DFT results

hybrid DFT (HSE06) gives a neutral Pt vacancy (next to 4 Ge, 2 Pd, 2 Pt and 2 Si) in Pd3Pt5Si2Ge6 [Pm] (32-atom cell) a density of states within about 0.4 eV of the Fermi level of 0.222 states/eV per atom.
DFT (r2SCAN) predicts that a Sc dopant on a Ta site (Sc_Ta) (site 1 of 3) in monoclinic MoTa6C7 [No. 12] (1 in every 18 substituted) has a density of states within about 0.4 eV of the Fermi level of 0.319 states/eV per atom.
DFT (r2SCAN) gives triclinic Hf8C3N3 [No. 2] a density of states within about 0.4 eV of the Fermi level of 0.428 states/eV per atom.
DFT-LDA predicts that orthorhombic Li3Au4 [No. 71] has a density of states within about 0.4 eV of the Fermi level of 0.250 states/eV per atom.
DFT-LDA gives Se substituting for P in YFe4P12 [Im-3] (8.33% Se) (remark: doubtful: the average over energy may be far from the value at the Fermi level itself, and can even change the other way) a density of states within about 0.4 eV of the Fermi level of 0.148 states/eV per atom.
r2SCAN+D3(BJ)-ATM predicts that a Ta dopant on a Zr site (Ta_Zr) (site 2 of 2) in D024 Pt3Zr (1 in every 8 substituted) has a density of states within about 0.4 eV of the Fermi level of 0.235 states/eV per atom.
DFT (r2SCAN) predicts that a Ge dopant on a Si site (Ge_Si) in tetragonal AlTa5Si2 [No. 140] (dopant: Ge, 6.25%) has a density of states within about 0.4 eV of the Fermi level of 0.251 states/eV per atom.
DFT (PBEsol) predicts that a neutral Ru vacancy in MgRu2Sn2 [P4/mbm] (30-atom cell) has a density of states within about 0.4 eV of the Fermi level of 0.399 states/eV per atom.
r2SCAN+D3(BJ) gives an As dopant on a Nb site (As_Nb) (site 1 of 2) in hexagonal niobium diselenide [No. 194] (1 in every 12 substituted) a density of states within about 0.4 eV of the Fermi level of 0.594 states/eV per atom.
DFT (PBEsol) gives trigonal Al3Pd2PtZr3 [No. 157] a density of states within about 0.4 eV of the Fermi level of 0.654 states/eV per atom.
SCAN+rVV10 gives tetragonal NbRuO4 [No. 113] a density of states within about 0.4 eV of the Fermi level of 0.351 states/eV per atom.
DFT (r2SCAN) gives trigonal V2HfSr3O9 [No. 164] a density of states within about 0.4 eV of the Fermi level of 0.205 states/eV per atom, a spin polarisation near the Fermi level of 98.28 % and a largest spin moment on one atom of 0.881 μB.
MS-PBEl predicts that a neutral Hf vacancy (V_Hf) in hexagonal InZr3Hf3 [No. 176] (28-atom simulation cell) has a density of states within about 0.4 eV of the Fermi level of 1.013 states/eV per atom.
hybrid DFT (HSE06) predicts that a Hf dopant on a Ti site (Hf_Ti) (site 1 of 2) in rhombohedral MoVTi2C4 [No. 160] (1 in every 8 substituted) (remark: doubtful: the cells may differ in a second way, such as a distortion that only some of them made, so their differences needn't come from the stated change) has a density of states within about 0.4 eV of the Fermi level of 0.231 states/eV per atom.
GAM predicts that neutral interstitial H (H_i) in triclinic Ga9Zn3Sr [No. 2] (26-atom simulation cell) has a density of states within about 0.4 eV of the Fermi level of 0.333 states/eV per atom.
MN15-L gives tetragonal AlZn [No. 129] (remark: doubtful) a density of states within about 0.4 eV of the Fermi level of 0.324 states/eV per atom.
hybrid DFT (HSE06) gives rhombohedral GaNi2GeO6 [No. 146] a density of states within about 0.4 eV of the Fermi level of 0.162 states/eV per atom, a spin polarisation near the Fermi level of 100 % and a largest spin moment on one atom of 1.525 μB.
DFT (r2SCAN) predicts that monoclinic CuPt4 [No. 12] (remark: doubtful: the average over energy may be far from the value at the Fermi level itself, and can even change the other way) has a density of states within about 0.4 eV of the Fermi level of 1.047 states/eV per atom.
DFT (r2SCAN) predicts that a Ge dopant on a Sb site (Ge_Sb) in rhombohedral Nb2CSb [No. 166] (1 in every 13 substituted) has a density of states within about 0.4 eV of the Fermi level of 0.626 states/eV per atom.
vdW-DF2 predicts that a neutral Fe-on-Co antisite defect (Fe_Co) in tetragonal CoFeTi2Sb2 [No. 122] (24-atom simulation cell) has a density of states within about 0.4 eV of the Fermi level of 0.765 states/eV per atom, a spin polarisation near the Fermi level of -48.78 %, a net spin moment of the cell of 4.844 μB and a largest spin moment on one atom of 1.445 μB.
DFT-LDA gives a neutral Ge vacancy (V_Ge) (next to 3 Ni and 6 Ta) in hexagonal NiTaGe [No. 189] (27-atom simulation cell) a density of states within about 0.4 eV of the Fermi level of 0.740 states/eV per atom.
GAM predicts that a neutral Ge vacancy (V_Ge) in monoclinic Ni2LaGeN [No. 15] (30-atom simulation cell) has a density of states within about 0.4 eV of the Fermi level of 0.730 states/eV per atom.
hybrid DFT (HSE06) predicts that a Sb dopant on an Ag site (Sb_Ag) (site 2 of 2) in tetragonal Ag2AuGeSe4 [No. 82] (1 in every 8 substituted) has a density of states within about 0.4 eV of the Fermi level of 0.364 states/eV per atom.
hybrid DFT (HSE06) predicts that Co substituting for Fe (next to 8 Fe and 4 Ni) in MnFe6Pt2Ni [P4mm] (16.7% Co) has a density of states within about 0.4 eV of the Fermi level of 0.395 states/eV per atom, a spin polarisation near the Fermi level of -45.45 %, a net spin moment of the cell of 23.59 μB and a largest spin moment on one atom of 3.946 μB.